First-principles data

When NiTeO₄ (space group P2₁2₁2, orthorhombic) is calculated with a test of r2SCAN+U's magnetic order (no splitting calculated), the HSE06 mean altermagnetic band splitting is 0.000 eV.
We ran DFT-HSE06 on Na₂CoO₃ (space group Cmc2₁, orthorhombic) and found that its HSE06 mean altermagnetic band splitting is 0.036 eV.
When NbVSiO₅ (space group C2/c, monoclinic) is calculated with a test of r2SCAN+U's magnetic order (no splitting calculated) (remark: not an altermagnet), the HSE06 mean altermagnetic band splitting is 0.000 eV.
We ran a test of r2SCAN+U's magnetic order (no splitting calculated) on TaVO₄ (space group I4₁md, tetragonal) (remark: not an altermagnet) and found that its HSE06 mean altermagnetic band splitting is 0.000 eV.
We ran a test of r2SCAN+U's magnetic order (no splitting calculated) on LiMnF4 (space group I41md) (remark: not an altermagnet) and found that its HSE06 mean altermagnetic band splitting is 0.000 eV.
When Sr₆BiFe(BO₃)₆ (space group R3̄, rhombohedral) is calculated with a test of r2SCAN+U's magnetic order (no splitting calculated) (remark: not an altermagnet), the HSE06 mean altermagnetic band splitting is 0.000 eV.
When RuSbO₄ (space group I4₁md, tetragonal) is calculated with DFT-HSE06, the HSE06 mean altermagnetic band splitting is 0.083 eV.
When Ni₃O₄ (space group Cmmm, orthorhombic) is calculated with a test of r2SCAN+U's magnetic order (no splitting calculated) (remark: not an altermagnet), the HSE06 mean altermagnetic band splitting is 0.000 eV.
When Cr5Nb2W2O18 (space group P42nm) is calculated with a test of r2SCAN+U's magnetic order (no splitting calculated), the HSE06 mean altermagnetic band splitting is 0.000 eV.
We ran DFT-HSE06 on YMn2CmO3Te2 (space group C222) and found that its HSE06 mean altermagnetic band splitting is 0.159 eV.
We ran DFT-HSE06 on Ti2RuO6 (space group P21/c) and found that its HSE06 mean altermagnetic band splitting is 0.077 eV.
When LiMnO₂ (space group I4₁/a, tetragonal) is calculated with a study of an altermagnet's splitting in HSE06 (with r2SCAN+U's k-mesh correction) (remark: from a coarse k-mesh), the HSE06 mean altermagnetic band splitting is 0.179 eV.
We ran DFT-HSE06 on CaMnFeNbN4 (space group P-421m) and found that its HSE06 mean altermagnetic band splitting is 0.015 eV.
When trilayer nickelate La₄Ni₃O₈ is calculated with a test of r2SCAN+U's magnetic order (no splitting calculated) (remark: not an altermagnet), the HSE06 mean altermagnetic band splitting is 0.000 eV.
We ran a test of r2SCAN+U's magnetic order (no splitting calculated) on MoPO₄ (space group Cmcm, orthorhombic) (remark: not an altermagnet) and found that its HSE06 mean altermagnetic band splitting is 0.000 eV.
We ran DFT-HSE06 on Fe12V5O26(PO4) (space group C2) and found that its HSE06 mean altermagnetic band splitting is 0.051 eV.
We ran DFT-HSE06 on Ba₄Mn₂Ta₂O₁₁F (space group P4₂/mmc, tetragonal) and found that its HSE06 mean altermagnetic band splitting is 0.145 eV.
We ran DFT-HSE06 on Mo₃O₄ (space group I4₁/amd, tetragonal) and found that its HSE06 mean altermagnetic band splitting is 0.046 eV.
When K₃MnO₃ (space group P2₁/c, monoclinic) is calculated with a test of r2SCAN's magnetic order (no splitting calculated), the HSE06 mean altermagnetic band splitting is 0.000 eV.
We ran DFT-HSE06 on TaTcO₄ (space group I4₁md, tetragonal) and found that its HSE06 mean altermagnetic band splitting is 0.210 eV.
When KMnMoO₄F (space group C2/c, monoclinic) is calculated with a test of r2SCAN's magnetic order (no splitting calculated) (remark: not an altermagnet), the HSE06 mean altermagnetic band splitting is 0.000 eV.
When Ba₂Sm₂Mn₄O₁₁ (space group P2, monoclinic) is calculated with a test of r2SCAN's magnetic order (no splitting calculated), the HSE06 mean altermagnetic band splitting is 0.000 eV.
We ran a test of r2SCAN+rVV10's magnetic order (no splitting calculated) on Cu(SO2)4(AsF6)2 (space group P21/c) (remark: not an altermagnet, but too close in energy to one to be ranked) and found that its HSE06 mean altermagnetic band splitting is 0.000 eV.
We ran a test of r2SCAN+U's magnetic order (no splitting calculated) on Ca₇Cu₁₇O₂₄ (space group Pmm2, orthorhombic) (remark: not an altermagnet) and found that its HSE06 mean altermagnetic band splitting is 0.000 eV.
When MnSe (space group P4/nmm, tetragonal) is calculated with a test of r2SCAN's magnetic order (no splitting calculated) (remark: not an altermagnet), the HSE06 mean altermagnetic band splitting is 0.000 eV.
When Cs₇KTl₄Mn₄Br₁₂Cl₁₂ (space group C2, monoclinic) is calculated with DFT-HSE06, the HSE06 mean altermagnetic band splitting is 0.168 eV.
When Ni3VO4(AsO4) (space group C2/m) is calculated with a test of r2SCAN+U's magnetic order (no splitting calculated), the HSE06 mean altermagnetic band splitting is 0.000 eV.
When YZr₄O₉ (space group P1, triclinic) is calculated with a test of r2SCAN's magnetic order (no splitting calculated) (remark: not an altermagnet), the HSE06 mean altermagnetic band splitting is 0.000 eV.
When Magnéli phase V₄O₇ is calculated with a test of r2SCAN+U's magnetic order (no splitting calculated) (remark: not an altermagnet), the HSE06 mean altermagnetic band splitting is 0.000 eV.
When Cu12Mo3O16(SO4)5 (space group Pm) is calculated with a test of r2SCAN+U's magnetic order (no splitting calculated) (remark: not an altermagnet), the HSE06 mean altermagnetic band splitting is 0.000 eV.
We ran a test of r2SCAN+rVV10's magnetic order (no splitting calculated) on Bi2FeMoO7 (space group P41) (remark: not an altermagnet) and found that its HSE06 mean altermagnetic band splitting is 0.000 eV.
We ran DFT-HSE06 on CoBr2 (space group Pna21) and found that its HSE06 mean altermagnetic band splitting is 0.022 eV.